Relaxed structures from a DFT study of an O vacancy near the interface of amorphous Al2O3 on SnO(001)

They can include metastable forms and reference structures, such as a clean host or a free molecule. Learned potentials proposed many of the starting structures, and made any amorphous part.

A periodic cell (Al50O122Sn48, charge +1, net moment 1 μB), relaxed in r2SCAN+rVV10:
220
Lattice="10.7281 0 0 0 10.7281 0 0 0 28.4067" pbc="T T T"
Sn 1.745 1.925 1.75
Sn 7.08 1.933 1.702
Sn 4.5 4.566 1.705
Sn 9.914 4.655 1.68
Sn 7.132 7.337 1.667
Sn 9.711 10.034 1.664
Sn 1.807 7.3 1.823
Sn 4.296 9.946 1.871
O 8.525 3.327 2.786
O 5.881 5.93 2.834
O 8.562 6.01 2.817
O 0.35 8.686 2.803
O 0.309 0.627 2.884
O 5.66 0.56 2.869
O 3.155 3.237 2.922
O 0.47 3.31 2.938
O 3.203 5.911 2.9
O 5.712 8.607 2.875
O 8.405 8.696 2.904
O 2.974 0.57 3.027
O 8.329 0.666 2.962
O 5.834 3.244 2.959
O 0.525 5.998 2.952
O 3.024 8.584 3.113
Sn 9.762 1.98 4.015
Sn 7.215 4.632 3.975
Sn 9.799 7.343 3.996
Sn 7.061 9.992 4.033
Sn 4.433 1.926 4.077
Sn 1.828 4.595 4.061
Sn 4.499 7.226 4.065
Sn 1.61 9.986 4.087
Sn 1.769 1.869 6.523
Sn 7.127 1.879 6.517
Sn 4.522 4.539 6.52
Sn 9.886 4.573 6.504
Sn 1.801 7.237 6.518
Sn 7.163 7.25 6.511
Sn 4.402 9.905 6.527
Sn 9.762 9.935 6.517
O 5.737 0.521 7.643
O 8.53 3.232 7.626
O 8.555 5.917 7.642
O 0.397 8.585 7.624
O 5.765 8.57 7.649
O 0.374 0.539 7.655
O 3.054 0.512 7.697
O 8.414 0.553 7.7
O 0.478 3.223 7.689
O 3.164 3.193 7.652
O 5.847 3.205 7.718
O 0.513 5.902 7.69
O 3.192 5.877 7.65
O 5.878 5.886 7.672
O 3.087 8.557 7.726
O 8.449 8.595 7.711
Sn 4.453 1.854 8.823
Sn 9.813 1.885 8.804
Sn 1.842 4.546 8.81
Sn 7.213 4.559 8.806
Sn 4.487 7.215 8.816
Sn 9.847 7.244 8.809
Sn 1.72 9.907 8.818
Sn 7.085 9.922 8.821
Sn 1.798 1.769 11.277
Sn 7.132 1.812 11.346
Sn 9.938 4.442 11.255
Sn 4.624 4.479 11.297
Sn 1.907 7.185 11.287
Sn 7.137 7.2 11.309
Sn 9.749 9.912 11.288
Sn 4.396 9.847 11.379
O 3.247 3.103 12.331
O 0.393 8.511 12.347
O 0.346 0.486 12.379
O 8.584 3.155 12.401
O 0.592 5.834 12.413
O 3.277 5.815 12.382
O 8.632 5.843 12.358
O 3.027 0.45 12.522
O 5.718 0.474 12.477
O 8.387 0.456 12.502
O 0.544 3.144 12.45
O 5.961 5.825 12.481
O 5.78 8.525 12.475
O 8.466 8.5 12.546
O 5.901 3.156 12.567
O 3.084 8.491 12.595
Sn 9.897 7.156 13.365
Sn 1.951 4.435 13.53
Sn 9.859 1.836 13.635
Sn 7.278 4.495 13.644
Sn 4.447 1.823 13.668
Sn 4.507 7.136 13.698
Sn 1.692 9.871 13.665
Sn 7.079 9.873 13.663
O 10.498 4.592 15.619
Al 10.423 6.553 15.901
O 1.532 6.284 16.058
O 3.103 8.832 16.401
Al 1.379 4.563 16.555
O 0.12 8.227 16.654
O 8.951 6.088 16.912
O 2.611 3.51 17.012
Al 1.904 7.747 16.957
Al 9.537 4.412 17.099
O 8.902 0.076 17.3
O 0.571 1.657 17.292
O 8.642 2.995 17.563
Al 9.886 9.322 17.637
Al 3.88 9.82 17.575
O 5.817 4.068 17.659
Al 2.201 2.034 17.799
O 3.407 0.74 17.873
Al 9.709 1.552 17.877
O 8.324 8.569 17.962
O 5.664 9.437 17.966
O 0.287 4.742 18.054
Al 7.346 10.245 18.176
Al 6.971 3.005 18.364
Al 8.37 6.878 18.383
O 4.362 6.732 18.479
O 6.717 1.263 18.687
O 1.723 7.146 18.654
O 6.764 6.664 18.902
Al 5.749 5.17 19.011
Al 5.544 7.934 18.964
O 3.052 9.358 19.093
O 10.719 9.463 19.21
Al 0.51 5.946 19.378
O 9.6 1.273 19.6
O 9.472 6.231 19.593
O 2.206 1.975 19.664
Al 3.242 6.199 19.697
Al 3.021 0.315 19.812
O 7.102 4.11 19.791
Al 1.588 8.613 19.937
O 7.69 10.152 19.964
O 1.911 5.036 20.155
O 4.587 5.194 20.43
Al 6.436 0.815 20.457
Al 9.547 10.117 20.452
O 4.571 0.622 20.638
O 5.692 8.428 20.694
Al 2.103 3.346 20.79
O 0.554 7.321 20.805
O 2.995 7.404 21.036
Al 9.995 2.063 21.073
O 1.895 10.041 21.097
O 8.946 8.513 21.315
O 6.255 2.334 21.417
Al 9.42 6.728 21.369
Al 7.23 9.041 21.529
O 0.58 3.103 21.589
Al 7.256 3.925 21.562
O 10.077 0.439 21.838
O 3.567 3.209 21.789
O 8.854 3.182 21.83
Al 4.628 1.836 21.948
O 7.868 5.843 21.891
Al 4.468 7.955 21.901
Al 1.471 6.498 22.136
O 6.851 10.716 22.1
Al 4.341 4.882 22.219
O 10.578 5.631 22.362
O 4.986 6.529 22.736
Al 2.111 9.51 22.747
Al 10.114 3.946 22.916
O 2.628 5.33 22.885
O 3.874 9.258 22.947
O 6.024 4.361 23.006
Al 6.729 6.373 23.14
O 6.903 8.273 23.095
O 1.508 7.905 23.297
O 4.381 1.121 23.54
Al 10.494 0.601 23.556
Al 7.38 0.654 23.606
O 10.519 2.326 23.923
O 1.346 10.589 23.899
O 7.298 2.307 24.134
O 8.935 10.718 24.126
O 9.122 4.431 24.341
Al 4.679 10.016 24.333
O 3.998 3.724 24.629
Al 2.661 4.895 24.618
Al 5.873 3.401 24.667
O 6.409 10.446 24.822
O 7.141 6.653 24.85
Al 6.931 8.468 24.897
Al 3.736 1.899 25.061
Al 1.488 7.61 25.062
O 1.079 4.36 25.193
O 5.143 8.449 25.271
Al 8.393 3.027 25.432
O 2.931 6.471 25.415
O 10.671 6.796 25.433
Al 0.502 2.625 25.553
O 3.58 10.627 25.594
O 2.097 1.886 25.686
Al 10.099 5.088 25.68
Al 1.688 0.083 25.783
O 5.284 2.077 25.875
O 6.984 4.058 25.911
Al 9.074 10.627 25.914
O 10.687 0.575 25.965
O 8.446 8.893 26.026
Al 4.346 7.222 26.301
Al 6.309 0.785 26.419
O 8.017 1.216 26.442
O 9.867 3.363 26.448
Al 7.077 5.741 26.356
Al 9.584 7.593 26.647
O 8.788 6.01 26.86
O 5.577 6.266 27.032
Al 3.878 10.004 27.332
O 3.443 8.259 27.443
Al 1.595 8.65 27.414
O 2.089 10.368 27.564
O 5.492 10.565 27.589
O 10.668 8.244 27.847

A periodic cell (Al50O122Sn48, charge +2), relaxed in r2SCAN+rVV10:
220
Lattice="10.7281 0 0 0 10.7281 0 0 0 28.4067" pbc="T T T"
Sn 7.016 1.97 1.582
Sn 9.807 4.626 1.595
Sn 4.42 4.694 1.569
Sn 7.051 7.364 1.587
Sn 1.681 2.031 1.673
Sn 9.651 9.989 1.68
Sn 4.226 10.113 1.831
Sn 1.66 7.472 1.925
O 0.256 0.639 2.729
O 8.444 3.267 2.703
O 8.463 5.96 2.706
O 3.083 6.143 2.704
O 5.607 8.719 2.735
O 8.299 0.582 2.756
O 5.611 0.673 2.783
O 5.761 3.343 2.765
O 3.086 3.42 2.795
O 0.43 6.04 2.779
O 5.773 6.019 2.762
O 2.925 0.745 2.95
O 0.396 3.336 2.888
O 8.319 8.646 2.866
O 0.248 8.702 2.909
O 2.918 8.783 3.001
Sn 9.69 1.974 3.937
Sn 7.117 4.647 3.894
Sn 4.386 2.092 3.996
Sn 1.745 4.677 3.977
Sn 4.438 7.331 3.978
Sn 9.645 7.292 4.002
Sn 6.981 10.03 3.96
Sn 1.559 10.15 4.092
Sn 1.705 1.947 6.509
Sn 7.068 1.913 6.483
Sn 4.483 4.627 6.494
Sn 9.851 4.577 6.486
Sn 1.739 7.31 6.499
Sn 7.099 7.285 6.494
Sn 9.679 9.939 6.503
Sn 4.316 9.987 6.5
O 8.337 0.546 7.647
O 0.295 0.573 7.572
O 5.659 0.588 7.595
O 8.49 3.225 7.579
O 3.123 3.291 7.59
O 0.473 5.928 7.626
O 8.514 5.917 7.569
O 3.147 5.981 7.597
O 0.319 8.614 7.61
O 5.685 8.636 7.571
O 2.972 0.608 7.664
O 0.435 3.254 7.704
O 5.804 3.273 7.658
O 5.837 5.95 7.661
O 8.369 8.59 7.699
O 3.012 8.654 7.69
Sn 4.397 1.935 8.788
Sn 9.75 1.891 8.78
Sn 1.807 4.616 8.787
Sn 7.176 4.589 8.775
Sn 9.786 7.248 8.786
Sn 4.429 7.298 8.79
Sn 1.641 9.975 8.794
Sn 7.001 9.957 8.791
Sn 1.746 1.802 11.271
Sn 7.085 1.836 11.344
Sn 9.918 4.445 11.261
Sn 4.608 4.532 11.287
Sn 1.872 7.22 11.29
Sn 7.115 7.237 11.321
Sn 9.684 9.907 11.302
Sn 4.339 9.9 11.373
O 3.218 3.154 12.293
O 0.283 0.492 12.366
O 8.554 3.155 12.4
O 0.583 5.842 12.419
O 8.623 5.845 12.355
O 3.261 5.866 12.38
O 0.346 8.518 12.363
O 2.961 0.504 12.528
O 5.654 0.524 12.481
O 8.322 0.456 12.501
O 0.515 3.152 12.485
O 5.947 5.875 12.499
O 5.736 8.577 12.452
O 5.87 3.206 12.563
O 3.04 8.543 12.594
O 8.422 8.493 12.608
Sn 9.874 7.151 13.38
Sn 1.944 4.458 13.517
Sn 9.812 1.838 13.632
Sn 7.254 4.518 13.642
Sn 4.399 1.876 13.657
Sn 4.48 7.185 13.687
Sn 1.641 9.906 13.657
Sn 7.013 9.903 13.672
O 10.538 4.553 15.653
Al 10.453 6.512 15.902
O 1.562 6.247 16.102
O 3.117 8.809 16.476
Al 1.427 4.521 16.563
O 0.149 8.181 16.685
O 8.998 6.05 16.952
Al 1.923 7.711 16.991
O 2.654 3.484 17.074
Al 9.585 4.377 17.129
O 8.93 0.034 17.302
O 0.629 1.592 17.318
O 8.69 2.958 17.593
Al 9.922 9.286 17.645
Al 3.909 9.782 17.637
O 5.872 4.045 17.689
Al 2.25 1.991 17.822
O 3.471 0.71 17.943
Al 9.751 1.506 17.855
O 8.363 8.54 18.006
O 5.698 9.411 18.02
O 0.336 4.685 18.097
Al 7.381 10.215 18.191
Al 7.021 2.975 18.383
Al 8.423 6.846 18.413
O 4.417 6.726 18.514
O 6.756 1.237 18.722
O 1.772 7.114 18.709
Al 5.804 5.144 19.034
O 6.824 6.632 18.962
Al 5.609 7.906 19.002
O 3.07 9.35 19.181
O 0.036 9.424 19.227
Al 0.555 5.902 19.395
O 9.637 1.2 19.58
O 9.53 6.211 19.628
O 2.244 1.934 19.706
Al 3.284 6.192 19.713
Al 3.081 0.302 19.849
O 7.149 4.071 19.829
Al 1.602 8.602 19.996
O 7.724 10.119 19.988
O 1.956 5.026 20.228
O 4.633 5.167 20.441
Al 9.584 10.069 20.444
Al 6.48 0.79 20.48
O 4.618 0.586 20.702
O 5.734 8.406 20.738
Al 2.166 3.316 20.809
O 0.599 7.306 20.871
Al 10.053 2.011 21.018
O 3.048 7.35 21.105
O 1.897 9.95 21.246
O 8.995 8.485 21.338
Al 9.503 6.7 21.401
O 6.305 2.298 21.472
Al 7.283 9.017 21.534
O 0.634 3.026 21.587
Al 7.32 3.884 21.592
O 10.138 0.403 21.825
O 8.908 3.085 21.828
O 3.625 3.179 21.819
O 7.951 5.802 21.944
Al 4.516 7.934 21.947
Al 4.676 1.806 21.994
Al 1.563 6.416 22.12
O 6.916 10.688 22.128
Al 4.427 4.863 22.209
O 10.669 5.527 22.323
O 5.073 6.51 22.77
Al 10.189 3.868 22.86
O 2.742 5.282 22.908
Al 2.125 9.345 22.877
O 6.07 4.33 23.042
O 3.907 9.214 23.031
O 6.977 8.267 23.119
Al 6.817 6.378 23.169
O 1.581 7.731 23.436
Al 10.607 0.574 23.494
Al 7.456 0.657 23.601
O 4.4 1.11 23.606
O 0.016 2.284 23.965
O 1.33 10.41 24.096
O 9.048 0.083 24.172
O 7.305 2.284 24.169
O 9.125 4.273 24.259
Al 4.719 10.044 24.367
Al 2.813 4.935 24.637
Al 5.923 3.406 24.695
O 4.055 3.71 24.712
O 10.214 6.788 24.824
O 6.487 10.457 24.834
O 7.218 6.687 24.899
Al 6.968 8.506 24.896
Al 1.262 6.97 25.042
Al 3.789 1.915 25.128
O 1.122 4.953 25.193
O 5.21 8.483 25.304
Al 8.405 2.998 25.442
Al 10.033 5.093 25.52
O 3.046 6.507 25.46
Al 0.429 2.388 25.693
O 3.612 10.638 25.668
O 2.134 1.949 25.776
Al 1.76 0.138 25.886
O 5.339 2.08 25.935
O 7.054 4.077 25.93
Al 9.131 10.688 25.947
O 8.527 8.97 26.038
O 0.021 0.623 26.163
Al 9.611 7.579 26.245
Al 4.463 7.213 26.292
Al 6.381 0.793 26.44
O 9.939 3.409 26.396
Al 7.164 5.756 26.397
O 8.085 1.278 26.462
O 0.689 7.9 26.613
O 8.917 6.044 26.839
O 5.664 6.258 27.059
Al 3.978 9.978 27.403
O 3.583 8.208 27.472
O 2.081 10.172 27.523
O 5.614 10.499 27.569
Al 1.854 8.441 27.811

A periodic cell (Al50O122Sn48, charge +2), relaxed in r2SCAN+rVV10:
220
Lattice="10.7281 0 0 0 10.7281 0 0 0 28.4067" pbc="T T T"
Sn 1.752 1.94 1.739
Sn 7.088 1.943 1.689
Sn 4.489 4.589 1.688
Sn 9.896 4.663 1.669
Sn 7.127 7.346 1.662
Sn 9.726 10.04 1.671
Sn 1.797 7.331 1.837
Sn 4.317 9.964 1.86
O 8.518 3.331 2.794
O 5.861 5.946 2.834
O 8.544 6.014 2.82
O 0.358 8.699 2.84
O 0.331 0.638 2.886
O 5.68 0.574 2.869
O 8.353 0.667 2.946
O 0.464 3.322 2.926
O 3.148 3.263 2.919
O 5.827 3.26 2.936
O 3.181 5.944 2.888
O 0.509 6.015 2.936
O 5.72 8.624 2.885
O 8.412 8.699 2.902
O 2.996 0.593 3.014
O 3.031 8.61 3.104
Sn 9.769 1.991 4.008
Sn 1.817 4.612 4.048
Sn 7.2 4.639 3.969
Sn 9.788 7.346 4
Sn 7.075 10.005 4.028
Sn 4.44 1.949 4.064
Sn 4.494 7.244 4.059
Sn 1.632 10.013 4.089
Sn 1.778 1.884 6.518
Sn 7.135 1.89 6.509
Sn 4.508 4.561 6.512
Sn 9.874 4.581 6.496
Sn 1.796 7.254 6.514
Sn 7.157 7.264 6.507
Sn 4.422 9.927 6.525
Sn 9.784 9.943 6.515
O 5.76 0.541 7.647
O 3.159 3.215 7.649
O 8.524 3.238 7.626
O 3.175 5.9 7.645
O 8.537 5.924 7.632
O 0.408 8.597 7.635
O 0.397 0.55 7.652
O 3.078 0.534 7.686
O 8.439 0.558 7.681
O 0.472 3.233 7.673
O 5.841 3.225 7.691
O 0.496 5.913 7.673
O 5.861 5.904 7.663
O 3.098 8.579 7.705
O 5.777 8.589 7.651
O 8.46 8.603 7.692
Sn 4.462 1.877 8.819
Sn 9.822 1.895 8.801
Sn 1.829 4.563 8.805
Sn 7.2 4.571 8.8
Sn 4.483 7.235 8.813
Sn 9.842 7.252 8.806
Sn 1.74 9.925 8.819
Sn 7.106 9.936 8.819
Sn 1.805 1.783 11.275
Sn 7.142 1.826 11.34
Sn 4.616 4.502 11.29
Sn 9.931 4.453 11.253
Sn 1.903 7.203 11.286
Sn 7.14 7.215 11.306
Sn 9.769 9.919 11.29
Sn 4.412 9.87 11.376
O 3.244 3.124 12.318
O 0.366 0.494 12.376
O 0.541 3.154 12.435
O 8.581 3.164 12.398
O 0.581 5.842 12.395
O 3.268 5.839 12.373
O 8.623 5.854 12.35
O 0.404 8.518 12.356
O 3.047 0.471 12.511
O 5.737 0.496 12.471
O 8.406 0.464 12.483
O 5.899 3.179 12.538
O 5.951 5.845 12.467
O 5.792 8.546 12.466
O 8.478 8.509 12.528
O 3.096 8.515 12.572
Sn 9.897 7.162 13.369
Sn 1.944 4.452 13.528
Sn 9.868 1.848 13.634
Sn 7.27 4.51 13.638
Sn 4.455 1.848 13.661
Sn 4.506 7.157 13.692
Sn 1.712 9.886 13.669
Sn 7.095 9.888 13.657
O 10.498 4.584 15.622
Al 10.422 6.543 15.912
O 1.532 6.274 16.062
O 3.099 8.824 16.399
Al 1.375 4.555 16.57
O 0.118 8.219 16.653
O 8.95 6.078 16.915
O 2.607 3.493 16.997
Al 1.904 7.738 16.964
Al 9.534 4.4 17.104
O 8.896 0.064 17.299
O 0.565 1.648 17.289
O 8.637 2.983 17.561
Al 9.88 9.31 17.639
Al 3.874 9.81 17.58
O 5.815 4.057 17.658
Al 2.196 2.022 17.797
O 3.404 0.73 17.874
Al 9.703 1.539 17.877
O 8.319 8.558 17.964
O 5.658 9.426 17.969
O 0.284 4.731 18.061
Al 7.341 10.234 18.179
Al 6.967 2.992 18.364
Al 8.365 6.867 18.387
O 4.353 6.727 18.48
O 6.713 1.251 18.69
O 1.715 7.136 18.66
O 6.759 6.65 18.903
Al 5.746 5.157 19.012
Al 5.541 7.922 18.966
O 3.038 9.351 19.096
O 10.713 9.453 19.213
Al 0.504 5.938 19.385
O 9.594 1.261 19.601
O 9.467 6.221 19.598
O 2.201 1.967 19.664
Al 3.237 6.192 19.7
Al 3.016 0.307 19.813
O 7.098 4.097 19.793
Al 1.577 8.607 19.942
O 7.684 10.14 19.968
O 1.904 5.03 20.167
O 4.583 5.184 20.431
Al 6.432 0.804 20.459
Al 9.54 10.105 20.453
O 4.566 0.611 20.642
O 5.688 8.415 20.697
Al 2.099 3.335 20.793
O 0.548 7.314 20.814
O 2.989 7.39 21.045
Al 9.991 2.054 21.07
O 1.889 10.031 21.11
O 8.941 8.504 21.322
O 6.253 2.321 21.424
Al 9.418 6.719 21.374
Al 7.225 9.029 21.531
O 0.577 3.09 21.595
Al 7.255 3.913 21.563
O 10.074 0.43 21.839
O 3.563 3.199 21.794
O 8.851 3.167 21.837
Al 4.624 1.825 21.948
O 7.867 5.831 21.898
Al 4.465 7.941 21.903
Al 1.473 6.481 22.132
O 6.848 10.704 22.106
Al 4.341 4.871 22.218
O 10.577 5.62 22.369
O 4.982 6.517 22.743
Al 2.108 9.493 22.757
Al 10.112 3.935 22.917
O 2.626 5.317 22.893
O 6.023 4.349 23.011
O 3.87 9.243 22.953
Al 6.726 6.362 23.143
O 6.896 8.263 23.1
O 1.513 7.885 23.311
Al 10.495 0.59 23.55
O 4.375 1.109 23.544
Al 7.385 0.644 23.605
O 10.529 2.311 23.935
O 1.332 10.553 23.93
O 7.3 2.294 24.143
O 8.941 10.714 24.137
O 9.126 4.417 24.349
Al 4.68 10.014 24.325
O 4.001 3.711 24.636
Al 2.663 4.872 24.618
Al 5.877 3.389 24.667
O 6.409 10.437 24.824
O 7.134 6.645 24.857
Al 6.927 8.461 24.898
Al 3.737 1.896 25.061
Al 1.498 7.554 25.058
O 1.081 4.355 25.209
O 5.139 8.446 25.287
Al 8.394 3.015 25.44
O 2.938 6.448 25.426
O 10.671 6.789 25.442
Al 0.502 2.622 25.563
O 3.57 10.609 25.59
O 2.101 1.886 25.7
Al 10.098 5.076 25.687
Al 1.685 0.1 25.8
O 5.282 2.063 25.88
O 6.984 4.045 25.918
Al 9.076 10.621 25.923
O 10.69 0.563 26.006
O 8.441 8.887 26.029
Al 4.359 7.2 26.302
Al 6.31 0.772 26.417
Al 7.079 5.728 26.359
O 8.016 1.206 26.457
O 9.866 3.356 26.461
Al 9.571 7.587 26.639
O 8.788 6.001 26.866
O 5.585 6.254 27.053
Al 3.888 9.977 27.302
O 3.445 8.234 27.447
Al 1.611 8.614 27.475
O 2.095 10.333 27.563
O 5.49 10.553 27.593
O 10.663 8.248 27.827

A periodic cell (Al50O122Sn48, charge +2), relaxed in r2SCAN+rVV10:
220
Lattice="10.7281 0 0 0 10.7281 0 0 0 28.4067" pbc="T T T"
Sn 7.039 1.963 1.633
Sn 4.457 4.664 1.631
Sn 7.098 7.37 1.648
Sn 1.687 2.047 1.716
Sn 9.86 4.701 1.651
Sn 9.652 10.077 1.73
Sn 4.243 10.043 1.869
Sn 1.723 7.493 1.989
O 8.478 3.325 2.696
O 5.613 0.617 2.812
O 0.259 0.718 2.823
O 5.791 3.295 2.837
O 5.826 5.973 2.802
O 8.517 6.013 2.791
O 3.135 6.114 2.758
O 5.644 8.664 2.799
O 8.293 0.652 2.879
O 0.423 3.406 2.926
O 3.115 3.394 2.853
O 0.479 6.102 2.88
O 8.346 8.698 2.912
O 0.289 8.774 2.932
O 2.929 0.711 2.954
O 2.972 8.752 3.126
Sn 7.161 4.644 3.935
Sn 4.399 2.041 4.028
Sn 9.703 2.046 3.991
Sn 1.791 4.692 4.031
Sn 4.484 7.296 4.042
Sn 6.991 10.035 4.019
Sn 9.696 7.363 4.053
Sn 1.574 10.169 4.139
Sn 7.085 1.915 6.516
Sn 1.725 1.951 6.537
Sn 4.515 4.598 6.525
Sn 9.881 4.613 6.517
Sn 1.772 7.311 6.53
Sn 7.133 7.285 6.525
Sn 4.336 9.96 6.531
Sn 9.698 9.973 6.533
O 0.311 0.601 7.62
O 5.673 0.563 7.624
O 3.148 3.268 7.634
O 8.514 3.254 7.595
O 8.548 5.944 7.626
O 3.183 5.956 7.621
O 0.344 8.643 7.623
O 5.712 8.61 7.616
O 2.986 0.587 7.687
O 8.351 0.576 7.699
O 5.829 3.247 7.716
O 0.459 3.283 7.728
O 5.872 5.926 7.683
O 0.509 5.96 7.681
O 3.038 8.63 7.746
O 8.396 8.619 7.723
Sn 4.415 1.908 8.819
Sn 9.769 1.921 8.806
Sn 1.838 4.617 8.815
Sn 7.206 4.588 8.805
Sn 4.459 7.271 8.817
Sn 9.819 7.281 8.815
Sn 1.66 9.976 8.82
Sn 7.02 9.957 8.82
Sn 1.766 1.795 11.277
Sn 4.63 4.506 11.304
Sn 9.939 4.453 11.263
Sn 1.902 7.205 11.297
Sn 7.127 7.23 11.319
Sn 9.698 9.928 11.296
Sn 7.1 1.835 11.355
Sn 4.356 9.874 11.384
O 3.237 3.13 12.324
O 0.364 8.53 12.346
O 0.297 0.502 12.379
O 8.575 3.168 12.404
O 0.609 5.848 12.442
O 3.283 5.835 12.4
O 8.641 5.857 12.357
O 2.976 0.479 12.533
O 5.669 0.501 12.49
O 8.338 0.471 12.521
O 0.536 3.16 12.489
O 5.968 5.857 12.504
O 5.754 8.556 12.475
O 5.888 3.184 12.599
O 3.058 8.515 12.62
O 8.439 8.511 12.596
Sn 9.89 7.17 13.36
Sn 1.963 4.444 13.525
Sn 9.828 1.847 13.638
Sn 4.417 1.846 13.67
Sn 7.278 4.515 13.65
Sn 4.504 7.163 13.7
Sn 1.648 9.896 13.653
Sn 7.034 9.897 13.676
O 10.542 4.554 15.633
Al 10.443 6.52 15.861
O 1.552 6.267 16.053
O 3.106 8.828 16.437
Al 1.433 4.542 16.527
O 0.134 8.188 16.684
O 8.977 6.051 16.89
Al 1.914 7.723 16.942
O 2.66 3.551 17.139
Al 9.583 4.385 17.101
O 8.921 0.069 17.313
O 0.618 1.655 17.37
O 8.685 2.973 17.587
O 5.867 4.044 17.615
Al 9.893 9.307 17.618
Al 3.886 9.809 17.598
Al 9.739 1.531 17.895
Al 2.243 2.046 17.853
O 8.325 8.56 17.94
O 3.42 0.724 17.95
O 5.665 9.424 17.987
O 0.329 4.719 18.075
Al 7.353 10.229 18.163
Al 7.005 2.979 18.336
Al 8.373 6.862 18.322
O 4.398 6.683 18.479
O 6.727 1.248 18.697
O 1.777 7.099 18.657
Al 5.772 5.152 18.947
O 6.784 6.646 18.893
Al 5.558 7.91 18.954
O 3.071 9.326 19.133
O 10.722 9.461 19.205
Al 0.492 5.955 19.346
O 9.594 1.227 19.624
O 9.454 6.223 19.553
O 2.264 1.982 19.735
Al 3.245 6.179 19.67
Al 3.046 0.292 19.834
O 7.12 4.076 19.774
Al 1.563 8.63 19.913
O 7.673 10.117 19.961
O 1.881 5.083 20.329
O 4.597 5.105 20.373
Al 9.537 10.093 20.449
Al 6.446 0.807 20.461
O 4.582 0.604 20.682
O 0.531 7.337 20.737
O 5.674 8.369 20.7
Al 2.115 3.342 20.835
Al 10.033 2.011 21.082
O 3.013 7.292 21.078
O 1.914 10.026 21.128
Al 9.376 6.705 21.315
O 8.925 8.488 21.321
O 6.236 2.334 21.43
Al 7.326 3.887 21.528
Al 7.209 9.011 21.51
O 0.604 3.06 21.622
O 10.136 0.392 21.851
O 8.884 3.111 21.852
O 3.562 3.261 21.914
O 7.841 5.803 21.856
Al 4.474 7.879 21.921
Al 4.626 1.81 21.985
Al 1.44 6.405 21.962
Al 4.576 4.768 22.123
O 6.899 10.697 22.108
O 10.513 5.593 22.249
O 4.94 6.407 22.754
Al 2.12 9.465 22.77
Al 10.15 3.909 22.907
O 6.123 4.311 23.021
O 3.876 9.17 22.978
Al 6.738 6.313 23.138
O 6.833 8.209 23.065
O 1.469 7.878 23.184
O 2.197 5.438 23.325
Al 7.455 0.581 23.625
Al 10.577 0.569 23.559
O 4.391 1.042 23.553
O 10.666 2.28 23.971
O 1.362 10.448 24.036
O 7.347 2.233 24.147
O 9.031 10.7 24.159
Al 4.714 9.928 24.341
O 9.223 4.334 24.374
Al 1.596 6.796 24.52
O 4.098 3.599 24.649
Al 5.95 3.31 24.698
Al 2.736 4.644 24.846
O 7.211 6.601 24.825
O 6.455 10.358 24.805
Al 6.955 8.413 24.876
Al 3.821 1.772 25.107
O 0.027 6.606 25.234
O 5.168 8.358 25.261
Al 8.435 2.93 25.457
O 1.173 4.234 25.544
O 3.01 6.31 25.529
O 3.62 10.537 25.619
O 2.189 1.846 25.743
Al 0.523 2.501 25.684
Al 10.159 4.945 25.768
Al 1.747 0.108 25.88
O 5.367 1.971 25.907
O 7.051 4.004 25.914
O 8.505 8.823 25.923
Al 9.169 10.559 25.947
O 0.03 0.586 26.075
Al 7.176 5.693 26.344
Al 4.418 7.133 26.32
Al 6.387 0.669 26.441
O 8.076 1.123 26.443
Al 9.697 7.529 26.357
O 9.847 3.25 26.511
O 8.912 5.982 26.794
O 5.679 6.212 27.024
O 0.223 8.333 27.203
O 3.452 8.163 27.398
Al 3.953 9.909 27.371
O 2.143 10.246 27.555
O 5.595 10.384 27.556
Al 1.752 8.542 27.909
